crystal & system & method & result \\
\hline
gaseous AsHPh & name: hydrido(phenyl)arsenic & ωB97X-D3(BJ) & As-H distance (center to ligand) 1.524 Å; As-C distance (center to ligand) 1.916 Å; C-As-H angle 95 degrees \\
gaseous AsH(iPr)⁻ & singlet, anion of: hydrido(isopropyl)arsenic & ωB97X-D3(BJ) & As-H distance (center to ligand) 1.539 Å; As-C distance (center to ligand) 2.007 Å; C-As-H angle 93 degrees \\
gaseous AsH(NH2)⁺ & singlet, cation of: amidohydridoarsenic & ωB97X-D3(BJ) & As-H distance (center to ligand) 1.521 Å; As-N distance 1.726 Å; H-As-N angle 94 degrees \\
gaseous AsH & - & PBE0-D3(BJ) & As-H distance (centre to ligand) 1.528 Å; intrinsic atomic orbital charge on the central As 0.01 e; Bader charge on the central As 0.28 e \\
gaseous AsH2Br⁻ & doublet, anion of: bromoarsine & ωB97X-D3(BJ) & As-H distance (center to ligand) 1.520 Å; As-Br distance 3.042 Å; smallest Br-As-H angle 85 degrees; largest Br-As-H angle 86 degrees; H-As-H angle 92 degrees \\
gaseous AsH(tBu) & name: (tert-butyl)hydridoarsenic & ωB97X-D3(BJ) & As-H distance (center to ligand) 1.527 Å; As-C distance (center to ligand) 1.983 Å; C-As-H angle 94 degrees \\
gaseous AsH2(vinyl)⁺ & doublet, cation of: vinylarsine & ωB97X-D3(BJ) & As-H distance (center to ligand) 1.495 Å; As-C distance (center to ligand) 1.857 Å; smallest C-As-H angle 111 degrees; largest C-As-H angle 112 degrees; H-As-H angle 110 degrees \\
gaseous AsHBr2⁻ & doublet, anion of: dibromoarsine & ωB97X-D3(BJ) & As-H distance 1.513 Å; As-Br distance (center to ligand) 2.618 Å; Br-As-Br angle 170 degrees; Br-As-H angle 85 degrees \\